Computed values

Compound, Space group, Case, Functional, Remark, Ionization potential [eV]
Sn2SiGe3(100) surface, "I-4m2, No. 119", "8.4 Å film, hydrogen-capped", HSE06 hybrid DFT, doubtful: this k-mesh is coarse for a metal, 4.67